According to r2SCAN+U, trivanadium heptoxide (V$_3$O$_7$) (P2$_1$) has a cell volume per atom of 10.3 Å^3/atom.
At the r2SCAN + SOC level, Co$_6$NiPd (C2/m) shows a Pd orbital moment for magnetization along the b axis of 0.024 μ_B, a m$_{orb}$(Ni) for M ∥ [0.14 0 1] of 0.040 μ_B and a m$_{orb}$(Pd) for M ∥ [0.14 0 1] of 0.023 μ_B.
At the r²SCAN level, V$_3$PtC (R$\bar{3}$m) shows a magnitude of m$_s$(V) with SOC of 0.65 μ_B.
According to r2SCAN + SOC, MnCoIr6 (P4/mmm) has a magnetocrystalline anisotropy K of 4.91 MJ/m³ and a magnetic anisotropy energy (MAE) of 1.7 meV per magnetic atom.
At the r2SCAN+rVV10 with HSE06 band edges level, F$\bar{4}$3m ZnS(111)A with a P4$_1$2$_1$2 TeO$_2$(110) overlayer shows a valence band step from ZnS to TeO$_2$ of -0.11 eV and a conduction band step from ZnS to TeO$_2$ of 0.61 eV.
According to HSE, La on Zr's site next to La on Zr's site in ZrSiO4 (I41/amd) (remark: the host may rearrange around La_Zr–La_Zr(+2)) has a magnetic moment (q = +2) of 2 μ_B.
At the r²SCAN level, CsAu(SO4)2 (P21/c) shows an Au quadrupolar coupling magnitude of 30.6 MHz and a highest pure quadrupole resonance frequency of gold of 16.5 MHz.
At the r²SCAN level, Sr$_4$PtAg (P4/mmm) shows a principal component of the electric field gradient at the platinum site of 0.29 ×10²¹ V/m² and an electric field gradient asymmetry η at the platinum nucleus of 0.00.